formula; symmetry; method; result
tetragonal AlCa2Ga3Ir4; No. 115; DFT-r2SCAN; "mean Bader basin volume (Ca) 13.2 Å³; mean Bader basin volume (Ir) 26.6 Å³; mean Bader basin volume (Ga) 13.8 Å³; mean Bader basin volume (Al) 6.9 Å³"
AgCrO4; Cmcm; DFT-r2SCAN; "mean Bader basin volume (Ag) 14.5 Å³; mean Bader basin volume (Cr) 7.5 Å³; mean Bader basin volume (O) 15.3 Å³"
orthorhombic Al3BaNi2; No. 63; DFT-r2SCAN; "mean Bader basin volume (Ba) 25.3 Å³; mean Bader basin volume (Ni) 22.7 Å³; mean Bader basin volume (Al) 12.4 Å³"
HfZr2Ge2; P4/mbm; DFT-r2SCAN; "mean Bader basin volume (Hf) 18.9 Å³; mean Bader basin volume (Zr) 16.0 Å³; mean Bader basin volume (Ge) 22.7 Å³"
orthorhombic Pd5Pt6Rh; No. 71; DFT-r2SCAN; "mean Bader basin volume (Rh) 13.7 Å³; mean Bader basin volume (Pd) 13.9 Å³; mean Bader basin volume (Pt) 16.2 Å³"
monoclinic Br4IInMn; No. 12; r²SCAN+U+rVV10; "mean Bader basin volume (Mn) 15.3 Å³; mean Bader basin volume (In) 19.2 Å³; mean Bader basin volume (I) 48.1 Å³; mean Bader basin volume (Br) 40.7 Å³"
monoclinic Al4W; No. 8; DFT-r2SCAN; "mean Bader basin volume (W) 37.1 Å³; mean Bader basin volume (Al) 10.5 Å³"
orthorhombic C3F4; No. 60; r²SCAN+rVV10; "mean Bader basin volume (C) 7.5 Å³; mean Bader basin volume (F) 14.2 Å³"
GaSiTe4; I-4; r²SCAN+rVV10; "mean Bader basin volume (Ga) 17.9 Å³; mean Bader basin volume (Si) 16.4 Å³; mean Bader basin volume (Te) 38.5 Å³"
orthorhombic Fe6Ge6Tb; No. 63; DFT-r2SCAN; "mean Bader basin volume (Tb) 15.3 Å³; mean Bader basin volume (Fe) 11.8 Å³; mean Bader basin volume (Ge) 16.6 Å³"
tetragonal CaNiSi2Zn; No. 119; DFT-r2SCAN; "mean Bader basin volume (Ca) 12.8 Å³; mean Bader basin volume (Ni) 15.3 Å³; mean Bader basin volume (Zn) 14.3 Å³; mean Bader basin volume (Si) 19.1 Å³"
monoclinic Bi2ErRb3S6; No. 12; r²SCAN+rVV10; "mean Bader basin volume (Rb) 27.3 Å³; mean Bader basin volume (Er) 15.2 Å³; mean Bader basin volume (Bi) 22.2 Å³; mean Bader basin volume (S) 31.8 Å³"